Simulation summary

PET-OMat-S (machine-learned potential) run on tetragonal WMo4Si3 (tungsten molybdenum silicide) in #140, +1.5% shear strain between [100] and [001] finished: elastic strain energy = 0.999 meV atom⁻¹, tangential stress = 1.479 GPa
r2SCAN run on NbAs in I41md, +2.25% shear strain between [001] and [110] finished: elastic strain energy = 2.248 meV atom⁻¹, tangential stress = 1.819 GPa
PET-OMat-S (machine-learned potential) run on trigonal Be3Zn3S4Te2 in #156, +0.75% biaxial strain in the (0001) plane finished: elastic strain energy = 0.977 meV atom⁻¹, mean biaxial stress (tension positive) = 1.023 GPa
r2SCAN run on OsReO6, sheet, +3.2% biaxial strain in its plane (remark: doubtful: two programs disagree under PBEsol) finished: elastic strain energy = 36.25 meV atom⁻¹
SevenNet-0 (machine-learned potential) run on WMn2Ge in P4/mmm, +0.75% biaxial strain in the (001) plane (remark: doubtful: it relaxed to a cell whose proportions differ from the given one's by over 8%) finished: elastic strain energy = 0.651 meV atom⁻¹, mean biaxial stress (tension positive) = 1.047 GPa
PBEsol run on trigonal CsHgTlCl6 (cesium mercury thallium chloride) in #149, +3% uniaxial strain along [11-20] finished: elastic strain energy = 0.827 meV atom⁻¹, uniaxial tensile stress (negative in compression) = 0.272 GPa
WC run on hexagonal Mn2Ge (manganese germanide) in #194, +2.25% biaxial strain in the (0001) plane finished: elastic strain energy = 15.39 meV atom⁻¹, mean biaxial stress (tension positive) = 8.963 GPa
PET-MAD-S 1.6 (machine-learned potential) run on orthorhombic Ga2AlN2P in #44, +1% biaxial strain in the (010) plane, other dimensions held finished: elastic strain energy = 2.770 meV atom⁻¹, mean biaxial stress (tension positive) = 3.180 GPa
MACE-MPA-0 (machine-learned potential) run on Ba2HfBiO6 in P-1, -2.4% biaxial strain in the (010) plane (remark: doubtful) finished: elastic strain energy = 13.06 meV atom⁻¹, mean biaxial stress (tension positive) = -5.581 GPa
PET-OMAD-S (machine-learned potential) run on tetragonal Pb4SnSTe4 in #139, -0.8% uniaxial strain along [001] finished: elastic strain energy = 0.774 meV atom⁻¹, uniaxial tensile stress (negative in compression) = -0.993 GPa
MACE-MPA-0 (machine-learned potential) run on orthorhombic Zr-In-Bi compound Zr4InBi in #65, +3% biaxial strain in the (100) plane finished: elastic strain energy = 21.32 meV atom⁻¹, mean biaxial stress (tension positive) = 4.666 GPa
rev-vdW-DF2 run on trigonal ZrP2O6H2 in #164, +1.6% biaxial strain in the (0001) plane, other dimensions held finished: elastic strain energy = 3.968 meV atom⁻¹, mean biaxial stress (tension positive) = 3.539 GPa